{"formula": "ScUCl₆", "sg": "C2/m", "xc": "r2SCAN+rVV10", "m*e (∥ layers) [m_0]": 2.7, "density of states effective mass for electrons [m_0]": 3.1, "conduction band effective density of states Nc at 300 K [cm^-3]": 1.4e+20, "energy difference from the first conduction band to the next with the same spin [eV]": 0.02, "effective mass of a hole (m*h) [m_0]": 35, "in-plane hole mass [m_0]": 24}
{"formula": "Zn2(O2)F4", "sg": "C2/m", "xc": "r2SCAN+rVV10", "m*e (∥ layers) [m_0]": 4.8, "density of states effective mass for electrons [m_0]": 7.7, "conduction band effective density of states Nc at 300 K [cm^-3]": 5.3e+20, "energy difference from the first conduction band to the next with the same spin [eV]": 0.25, "effective mass of a hole (m*h) [m_0]": 14, "in-plane hole mass [m_0]": 9.0}
{"formula": "SnGe₂Se₃", "sg": "P2₁/m", "xc": "r2SCAN+rVV10", "m*e (∥ layers) [m_0]": 0.24, "density of states effective mass for electrons [m_0]": 0.20, "conduction band effective density of states Nc at 300 K [cm^-3]": 2.2e+18, "energy separation between the two lowest conduction bands [eV]": 0.87, "effective mass of a hole (m*h) [m_0]": 0.22, "in-plane hole mass [m_0]": 0.27}
{"formula": "Cr₃O₈", "sg": "C2/m", "xc": "r2SCAN+U+rVV10", "m*e (∥ layers) [m_0]": 5.5, "density of states effective mass for electrons [m_0]": 6.4, "conduction band effective density of states Nc at 300 K [cm^-3]": 4e+20, "energy difference from the first conduction band to the next with the same spin [eV]": 1.04, "effective mass of a hole (m*h) [m_0]": 7.1, "in-plane hole mass [m_0]": 5.0}
{"formula": "C₁₃H₁₁NNiO₆", "sg": "P1̄", "xc": "r2SCAN+rVV10", "m*e (∥ layers) [m_0]": 13, "density of states effective mass for electrons [m_0]": 9.0, "conduction band effective density of states Nc at 300 K [cm^-3]": 6.7e+20, "energy difference from the first conduction band to the next with the same spin [eV]": 0.04, "in-plane hole mass [m_0]": 38, "m*_DOS,h [m_0]": 17}
{"formula": "HoSI", "sg": "Pmmn", "xc": "r2SCAN+rVV10", "m*e (∥ layers) [m_0]": 0.71, "density of states effective mass for electrons [m_0]": 1.2, "conduction band effective density of states Nc at 300 K [cm^-3]": 3.3e+19, "energy separation between the two lowest conduction bands [eV]": 0.18, "effective mass of a hole (m*h) [m_0]": 0.88, "in-plane hole mass [m_0]": 0.93}
{"formula": "Cs₂MgZnP₂", "sg": "Ibam", "xc": "r2SCAN+rVV10", "m*e (∥ layers) [m_0]": 0.29, "density of states effective mass for electrons [m_0]": 0.45, "conduction band effective density of states Nc at 300 K [cm^-3]": 7.6e+18, "energy separation between the two lowest conduction bands [eV]": 0.83, "effective mass of a hole (m*h) [m_0]": 0.78, "in-plane hole mass [m_0]": 0.53}
{"formula": "NaTlBeF₄", "sg": "P2₁/m", "xc": "r2SCAN+rVV10", "m*e (∥ layers) [m_0]": 0.72, "density of states effective mass for electrons [m_0]": 3.1, "conduction band effective density of states Nc at 300 K [cm^-3]": 1.3e+20, "energy separation between the two lowest conduction bands [eV]": 0.11, "effective mass of a hole (m*h) [m_0]": 2.1, "in-plane hole mass [m_0]": 1.6}
{"formula": "LuICl₂", "sg": "C2/m", "xc": "r2SCAN+rVV10", "m*e (∥ layers) [m_0]": 0.84, "density of states effective mass for electrons [m_0]": 0.94, "conduction band effective density of states Nc at 300 K [cm^-3]": 2.3e+19, "energy separation between the two lowest conduction bands [eV]": 0.37, "effective mass of a hole (m*h) [m_0]": 6.9, "in-plane hole mass [m_0]": 14}
{"formula": "CeS₃", "sg": "P2₁/m", "xc": "r2SCAN+rVV10", "m*e (∥ layers) [m_0]": 12, "density of states effective mass for electrons [m_0]": 27, "conduction band effective density of states Nc at 300 K [cm^-3]": 3.4e+21, "energy separation between the two lowest conduction bands [eV]": 0.00, "effective mass of a hole (m*h) [m_0]": 2.3, "in-plane hole mass [m_0]": 1.6}
{"formula": "InHCl₄", "sg": "C2/c", "xc": "r2SCAN+rVV10", "m*e (∥ layers) [m_0]": 0.74, "density of states effective mass for electrons [m_0]": 0.81, "conduction band effective density of states Nc at 300 K [cm^-3]": 1.8e+19, "energy separation between the two lowest conduction bands [eV]": 0.29, "effective mass of a hole (m*h) [m_0]": 7.3, "in-plane hole mass [m_0]": 5.2}
{"formula": "PuSbI₆", "sg": "C2", "xc": "r2SCAN+rVV10", "m*e (∥ layers) [m_0]": 36, "density of states effective mass for electrons [m_0]": 15, "conduction band effective density of states Nc at 300 K [cm^-3]": 1.4e+21, "energy difference from the first conduction band to the next with the same spin [eV]": 0.00, "ΔE from CBM to opposite-spin CBM [eV]": 1.11, "m*_DOS,h [m_0]": 20}
{"formula": "FeSb2F12", "sg": "P-1", "xc": "r2SCAN+U+rVV10", "m*e (∥ layers) [m_0]": 0.74, "density of states effective mass for electrons [m_0]": 0.74, "conduction band effective density of states Nc at 300 K [cm^-3]": 1.6e+19, "energy difference from the first conduction band to the next with the same spin [eV]": 0.83, "effective mass of a hole (m*h) [m_0]": 41, "in-plane hole mass [m_0]": 28}
{"formula": "C₁₂H₁₄Cl₂I₄N₂Pb", "sg": "P2₁/c", "xc": "r2SCAN+rVV10", "m*e (∥ layers) [m_0]": 0.35, "density of states effective mass for electrons [m_0]": 0.96, "conduction band effective density of states Nc at 300 K [cm^-3]": 2.4e+19, "energy separation between the two lowest conduction bands [eV]": 0.34, "effective mass of a hole (m*h) [m_0]": 0.76, "in-plane hole mass [m_0]": 0.51}
{"formula": "HgVO₃", "sg": "P1̄", "xc": "r2SCAN+rVV10", "m*e (∥ layers) [m_0]": 1.5, "density of states effective mass for electrons [m_0]": 3.0, "conduction band effective density of states Nc at 300 K [cm^-3]": 1.3e+20, "energy separation between the two lowest conduction bands [eV]": 0.30, "effective mass of a hole (m*h) [m_0]": 1.1, "in-plane hole mass [m_0]": 0.84}
{"formula": "YPuNBr₃", "sg": "C2/m", "xc": "r2SCAN+rVV10", "m*e (∥ layers) [m_0]": 2.8, "density of states effective mass for electrons [m_0]": 2.1, "conduction band effective density of states Nc at 300 K [cm^-3]": 7.8e+19, "energy difference from the first conduction band to the next with the same spin [eV]": 0.20, "m*_DOS,h [m_0]": 22, "effective DOS Nv (T = 300 K) [cm^-3]": 2.6e+21}